Computed values

reaction W((CH3)3CN)2(N(CH3)2)2(g) + 2 SiH3CH3(g) → WSi2(s) + 2 CH3C(CH2)CH3(g) + 2 CH3NCH2(g) + 2 HCN(g) + 7 H2(g) / optB88-vdW//rev-vdW-DF2 (remark: this method missed its lab check, putting depositions too far uphill) / electronic energy of reaction: 7.73 eV / reaction free energy ΔG(T = 200 °C, p_i = 1 bar for each gas): 0.05 eV / reaction free energy ΔG(T = 300 °C, p_i = 1 bar for each gas): -1.28 eV / reaction free energy ΔG(T = 400 °C, p_i = 1 bar for each gas): -2.63 eV
reaction Ni(tmeda)Cl2(g) + 5/2 SiH3CH3(g) → NiSi2(s) + tmeda(g) + 1/2 SiCl4(g) + 5/2 H2(g) + 5/2 CH4(g), tmeda: tetramethylethylenediamine / rev-vdW-DF2 (remark: this method missed its lab check, putting depositions too far uphill) / electronic energy of reaction: -2.98 eV / reaction free energy ΔG(T = 200 °C, p_i = 1 bar for each gas): -4.63 eV / reaction free energy ΔG(T = 300 °C, p_i = 1 bar for each gas): -4.96 eV / reaction free energy ΔG(T = 400 °C, p_i = 1 bar for each gas): -5.29 eV
the reaction RhCl(CO)2(g) + 1/3 Al(CH3)3(g) → Rh(s) + 1/3 AlCl3(g) + 1/2 C2H6(g) + 2 CO(g) / RPBE//rev-vdW-DF2 (remark: this method missed its lab check, putting depositions too far uphill) / electronic energy of reaction: -0.46 eV / reaction free energy ΔG(T = 200 °C, p_i = 1 bar for each gas): -1.25 eV / reaction free energy ΔG(T = 300 °C, p_i = 1 bar for each gas): -1.41 eV / reaction free energy ΔG(T = 400 °C, p_i = 1 bar for each gas): -1.56 eV
the reaction TiCpCl3(g) + 12 Al(CH3)2Cl(g) + 5 H2(g) → Al3Ti(s) + 6 Al(CH3)Cl2(g) + 3 AlCl(g) + 23 CH3(g) / RPBE//rev-vdW-DF2 (remark: this method missed its lab check, putting depositions too far uphill) / electronic energy of reaction: 40.37 eV / reaction free energy ΔG(T = 200 °C, p_i = 1 bar for each gas): 29.41 eV / reaction free energy ΔG(T = 300 °C, p_i = 1 bar for each gas): 27.42 eV / reaction free energy ΔG(T = 400 °C, p_i = 1 bar for each gas): 25.46 eV